formula & space group & case & functional & remark & result \\
\hline
Al$_{3}$PtRu$_{2}$ & Cmmm & neutral missing Ru atom, 24-atom host supercell & r2SCAN & - & DOS near E$_{F}$ (about ±0.4 eV) 0.284 states/eV per atom \\
RuLa & P6$_{3}$/mmc & - & PBEsol & - & θ$_{D}$ from elastic constants 195.4 K \\
MgCaO$_{4}$ & P2$_{1}$/c & - & HSE06 & - & formation energy per atom -1.86 eV atom⁻¹ \\
VTlK$_{2}$Se$_{4}$ & I$\bar{4}$2m & - & r2SCAN-L & doubtful: it includes the strain energy of another functional's geometry & formation energy per atom -1.01 eV atom⁻¹ \\
Co$_{4}$TaSc$_{3}$ & P4/mmm & neutral Ta on the Co site (8-fold site), 32-atom host supercell & r2SCAN & - & DOS near E$_{F}$ (about ±0.4 eV) 0.488 states/eV per atom; spin polarisation in the vicinity of the Fermi level 43.22 %; M$_{tot}$ per cell 11.87 Bohr magnetons; largest single-site spin moment (m$_{max}$) 1.300 Bohr magnetons \\
Ga$_{2}$Mg & I4/mmm & (110) surface plane, 6.4 Å slab & GAM & doubtful & DOS near E$_{F}$ (about ±0.2 eV) 0.388 states/eV per atom \\
GaZn$_{3}$Sr$_{4}$ & Pmm2 & neutral missing Zn atom (site 1 of 3), 32-atom supercell, elemental reference states & HSE06 & doubtful: it includes the strain energy of another functional's geometry & energy of formation 0.62 eV \\
SiP & R3m & - & LDA & - & hole effective mass (harmonic mean over directions) 0.479 m_e \\
ZnCo$_{4}$Sc & F$\bar{4}$3m & Al-for-Zn substitution, 1-in-4 replacement & r2SCAN & - & DOS near E$_{F}$ (about ±0.4 eV) 0.876 states/eV per atom; spin polarisation in the vicinity of the Fermi level -51.88 %; M$_{tot}$ per cell 23.73 Bohr magnetons; largest single-site spin moment (m$_{max}$) 1.759 Bohr magnetons \\
half-Heusler CoTiAs & - & - & r2SCAN & - & Hill shear modulus 99.72 GPa; modulus of elasticity (Hill average) 252.1 GPa; stiffness matrix element C11 305.5 GPa; stiffness matrix element C12 114.5 GPa; stiffness matrix element C44 102.6 GPa; Poisson's ratio ν$_{H}$ in the Hill approximation 0.264 \\
HPbOI & Pnma & (010) surface plane, 8.3 Å slab & vdW-DF-C09 & doubtful: it includes the strain energy of another functional's geometry & E$_{surf}$ 0.45 J/m2 \\
In$_{2}$CaGe$_{2}$ & P$\bar{3}$m1 & (11$\bar{2}$0) surface plane, 8.9 Å slab & r2SCAN+D3(BJ)-ATM & doubtful: it includes the strain energy of another functional's geometry & E$_{surf}$ 0.82 J/m2 \\
MoW$_{3}$Se$_{3}$Te$_{5}$ & P3m1 & vanadium-for-W substitution (next to 6 Se), 1-in-9 replacement & rVV10 & doubtful & M$_{tot}$ per cell 0.250 Bohr magnetons; largest single-site spin moment (m$_{max}$) 0.161 Bohr magnetons \\
Ni$_{3}$Co & P4/mmm & (110) surface plane, 6.9 Å slab & LDA & - & DOS near E$_{F}$ (about ±0.2 eV) 1.495 states/eV per atom; spin polarisation in the vicinity of the Fermi level -72.18 %; largest single-site spin moment (m$_{max}$) 1.827 Bohr magnetons \\
Nb$_{2}$TaN$_{3}$ & Imm2 & O-for-N substitution (site 4 of 4), 1-in-12 replacement & r2SCAN & - & a-axis lattice constant 2.946 Å; b 17.31 Å; cell length c 5.104 Å; mean dopant–neighbour distance over the 6 closest atoms 2.251 Å; per-atom volume change ΔV/V$_{0}$ 0.136 % \\
GaMnInF$_{6}$ & P312 & neutral H at an interstitial site, 27-atom host supercell & PBEsol & - & M$_{tot}$ per cell 14 Bohr magnetons; largest single-site spin moment (m$_{max}$) 4.291 Bohr magnetons \\
Cs3RbK2Sb2 & P3m1 & - & PET-MAD-S 1.6+D3(BJ) (machine-learned potential) & without LO-TO splitting & highest Γ-point phonon frequency 119 1/cm \\
NiCoFe$_{2}$Sn$_{4}$Zr$_{4}$ & P4 & - & r2SCAN & - & net magnetization 0.31 μB/atom \\
Al$_{6}$As$_{5}$Sb & R3 & neutral interstitial Sb, 48-atom host supercell & MVS & - & M$_{tot}$ per cell 1 Bohr magnetons; largest single-site spin moment (m$_{max}$) 0.214 Bohr magnetons \\
wolframite-type NbInO$_{4}$ & - & Ir-for-Nb substitution, 1-in-4 replacement & MACE-MPA-0 (machine-learned potential) & - & substitution energy E$_{sub}$ 7.33 eV \\
AlZnPdBa & R3m & (11$\bar{2}$0) surface plane, 6.5 Å slab & HSE06 & - & calculated band gap 0.00 eV \\
VNbHf$_{2}$N$_{4}$ & Cm & (010) surface plane, 6.2 Å slab & PBEsol & - & E$_{surf}$ 2.75 J/m2 \\
CeSr$_{2}$O$_{4}$ & Pbam & (010) surface plane, 15.4 Å slab & PBEsol & - & electron affinity χ 1.91 eV \\
Pt$_{4}$Ti$_{2}$HfSb$_{4}$ & I$\bar{4}$2m & Nb-for-Ti substitution, 1-in-8 replacement & PBEsol & doubtful & M$_{tot}$ per cell 0.224 Bohr magnetons; largest single-site spin moment (m$_{max}$) 0.086 Bohr magnetons \\